Calculated properties

At the HSE06 level, PdCo5 [P-3m1] (at 15 GPa) shows a theoretical band gap of 0.00 eV.